When a (1 0 0)-oriented surface of orthorhombic CaNbBi<sub>2</sub>O<sub>8</sub> (space group Cmmm, #65) (film 10.4 angstroms in thickness) is calculated with DFT-PBEsol, the surface energy per unit area is 0.66 J/m2.

We ran SCAN+rVV10 on a (0 1 0)-oriented surface of orthorhombic ZrInSb<sub>2</sub> (space group Amm2, #38) (film 7.9 angstroms in thickness) (remark: doubtful: it includes the strain energy of another functional's geometry) and found that its surface energy per unit area is 1.00 J/m2.